ErAl3C3 (No. 194) by v2-sregTM → electronic density of states near the Fermi level (within about 0.4 eV) 0.420 states/eV per atom, spin polarization near the Fermi level -85.97 %, largest atomic spin magnetic moment 2.858 Bohr magnetons
YbCuSb2, (100) film, about 13 Å thick by DFT (LDA) → electron work function 4.09 eV
CoPd4Al5 (No. 123) by optPBE-vdW → net magnetic moment μ 0.05 Bohr magnetons per atom
Sr3As2(0001) surface (No. 164), 13.5 Å slab by DFT-r2SCAN → EA 1.54 eV
SrAu2SiSe4 (No. 23) by WC → effective mass of electrons 0.25 mₑ
C40 VSi2 (P6222), (11-20) surface, 7.5 Å film by DFT-r2SCAN → electronic density of states near the Fermi level (within about 0.2 eV) 0.600 states/eV per atom
LaIr2Ga2(100) surface (No. 129), 8.5 Å slab by BLYP (remark: doubtful: it includes the strain energy of another functional's geometry) → γ_surf 0.99 J/m²
W4Se5Te3 (No. 156) by MACE-MPA-0+D3(BJ) (machine-learned potential) → VRH shear modulus G 30.82 GPa, Young's modulus (Voigt–Reuss–Hill average) 78.13 GPa, C11 150.6 GPa, C12 30.15 GPa, C13 22.18 GPa, C33 79.18 GPa
MgCd2Se3 (C2/m), (100) surface, 11.8 Å film by DFT-HSE06 → EA 3.99 eV
Cs2MoOBr5 (I4mm), (100) surface, 7.5 Å film by HISS → EA 3.95 eV
Te3SeO8 (No. 6) by RS-DDH → theoretical VBM–CBM gap 5.23 eV
Cd2Hg3S2Te3(11-20) surface (No. 160), 6.6 Å slab by DFT-PBEsol → EA 4.22 eV
Cs4SeSO6 (No. 156) by DFT-r2SCAN → atomic volume 24.4 Å3/atom
RbAlS2 (Ama2), (110) surface, 5.2 Å film by HSE12+SOC (remark: doubtful: it includes the strain energy of another functional's geometry) → γ_surf 0.50 J/m²
Ti3MoCo2Ge3 (No. 38) by BEEF-vdW → atomic volume 14.5 Å3/atom
MgHfPtZn(110) surface (No. 216), 4.5 Å slab by r2SCAN+D3(BJ)+SOC → electronic density of states near the Fermi level (within about 0.2 eV) 0.660 states/eV per atom
YOs2Si2 (No. 139) by DFT-r2SCAN → atomic volume 16.7 Å3/atom
LaRuIn(10-10) surface (No. 189), 12.9 Å slab by PET-OMAD-S (machine-learned potential) → γ_surf 1.03 J/m²
A15 V3Al, molybdenum-on-aluminum substitution (Mo_{Al}), dopant: Mo, 25% by OFR2 → electronic density of states near the Fermi level (within about 0.4 eV) 1.175 states/eV per atom, total spin moment ms of the cell 0.013 Bohr magnetons, largest atomic spin magnetic moment 0.001 Bohr magnetons
Fe7Pt6(10-11) surface (No. 166), 4.1 Å slab by DFT-PBEsol → net magnetic moment μ 1.77 Bohr magnetons per atom
BaGa2Si2(100) surface (No. 63), 8.5 Å slab by rev-vdW-DF2 → electron work function 3.54 eV
Pb4Sn2S3Se3 (No. 8) by PET-OMat-S (machine-learned potential) → enthalpy of formation -0.51 eV atom⁻¹
Y5Ag(110) surface (No. 123), 10.0 Å slab by DFT-HSE06 → electronic density of states near the Fermi level (within about 0.2 eV) 1.385 states/eV per atom
YBi3O4Se2 (Amm2) by DFT (LDA) → hole eff. mass (directional harmonic avg.) 0.481 mₑ